trigonal SnPtSSeTe2 [P3m1], 2 + 2 superlattice by PBE+D3(BJ) => average DOS within approximately ±0.4 eV of the Fermi level 0.388 states/eV per atom
tetragonal Re6GaIr [P4/mmm], 1 + 1 superlattice by DFT-PBE => average DOS within approximately ±0.4 eV of the Fermi level 0.974 states/eV per atom
monoclinic InGaNAs [Pm], 1 + 1 superlattice by DFT (LDA) => average DOS within approximately ±0.4 eV of the Fermi level 0.170 states/eV per atom
hexagonal TaInSe2 [P-6m2] by AM05 => average DOS within approximately ±0.4 eV of the Fermi level 0.409 states/eV per atom
A15 Nb3In by rev-vdW-DF2 => average DOS within approximately ±0.4 eV of the Fermi level 1.325 states/eV per atom
CeCu2SiGe [I4mm] by DFT (LDA) => average DOS within approximately ±0.4 eV of the Fermi level 1.179 states/eV per atom, spin polarisation near the Fermi level 40.51 %, largest atomic spin magnetic moment 0.412 Bohr magnetons
ZrTiSi2 [Pmn21] by AM05 => average DOS within approximately ±0.4 eV of the Fermi level 0.381 states/eV per atom
trigonal LiTi2O3 [P-3m1] by TPSS (remark: doubtful: the average over energy may be far from the value at the Fermi level itself, and can even change the other way) => average DOS within approximately ±0.4 eV of the Fermi level 0.334 states/eV per atom
monoclinic Nb2TiCN2 [Pm] by DFT (r2SCAN) => average DOS within approximately ±0.4 eV of the Fermi level 0.432 states/eV per atom
monoclinic La2Pt4AlGeSi2 [P21/m], 2 + 2 superlattice by optB88-vdW => average DOS within approximately ±0.4 eV of the Fermi level 0.483 states/eV per atom
trigonal TaNbSe2Te2 [P3m1] by rSCAN (remark: doubtful: the average over energy may be far from the value at the Fermi level itself, and can even change the other way) => average DOS within approximately ±0.4 eV of the Fermi level 0.690 states/eV per atom
Ba2Bi [I4/mmm] by DFT-PBEsol => average DOS within approximately ±0.4 eV of the Fermi level 0.725 states/eV per atom
ZrN [P63/mmc] by DFT-PBEsol => average DOS within approximately ±0.4 eV of the Fermi level 0.262 states/eV per atom
trigonal TiSnS2Te2 [P3m1] by r2SCAN+rVV10 => average DOS within approximately ±0.4 eV of the Fermi level 0.406 states/eV per atom
trigonal Fe2Co2NiPd [P3m1], 2 + 2 superlattice by DFT-PBEsol => average DOS within approximately ±0.4 eV of the Fermi level 1.228 states/eV per atom, spin polarisation near the Fermi level -54.79 %, largest atomic spin magnetic moment 2.617 Bohr magnetons
rhombohedral Nb2NO [R-3m] by DFT-PBEsol => average DOS within approximately ±0.4 eV of the Fermi level 0.554 states/eV per atom
Y2Al2SiGe [C2/m], 2 + 2 superlattice by DFT-PBE => average DOS within approximately ±0.4 eV of the Fermi level 0.303 states/eV per atom
trigonal AgCu2Sn [P3m1] by DFT-PBEsol => average DOS within approximately ±0.4 eV of the Fermi level 0.322 states/eV per atom
hexagonal TiVMo2N4 [P-6m2], 1 + 1 superlattice by PW91 => average DOS within approximately ±0.4 eV of the Fermi level 0.331 states/eV per atom
monoclinic Pt2S2SeTe [Pm] by LAK => average DOS within approximately ±0.4 eV of the Fermi level 0.162 states/eV per atom
orthorhombic Ti2TaNbSi2Ge2 [Pmm2], 2 + 2 superlattice by AM05 => average DOS within approximately ±0.4 eV of the Fermi level 0.515 states/eV per atom
CdHgAs4 [F222], 1 + 1 superlattice by BLYP => average DOS within approximately ±0.4 eV of the Fermi level 0.137 states/eV per atom
orthorhombic AgCu3Ni2Sn2 [Pmm2] by DFT-PBEsol => average DOS within approximately ±0.4 eV of the Fermi level 0.475 states/eV per atom
orthorhombic MnFe3Ni3Co [Pmm2], 2 + 2 superlattice by DFT (LDA) => average DOS within approximately ±0.4 eV of the Fermi level 1.389 states/eV per atom, spin polarisation near the Fermi level -19.49 %, largest atomic spin magnetic moment 2.672 Bohr magnetons